PBEsol predicts that diffusion of the pair of substitutional Cl and a vacancy on Al sites along the (112)[1-10] symmetric tilt grain boundary in θ-CuAl2 (remark: not checked against measurements) has an E_seg relative to the same defect in bulk CuAl2 (negative = bound) of -1.08 eV.